| Crystal | Space group | Theory | Result |
|---|---|---|---|
| La4Cu3ReO12 | R3m | r2SCAN meta-GGA | calculated VBM–CBM gap 0.17 eV |
| NiScTe | Pnma | r2SCAN meta-GGA | rigidity modulus 31 GPa; tensile modulus 85 GPa |
| BaBe2N2 | I4/mcm | HSE06 hybrid DFT | calculated Eg^dir 2.40 eV |
| ScCo3B2 | P6/mmm | r2SCAN meta-GGA | mass per unit volume 6.67 g/cm³; energy relative to competing phases 7 meV atom⁻¹; E_coh per atom 5.56 eV per atom; total DOS at the Fermi energy 0.33 per eV per atom |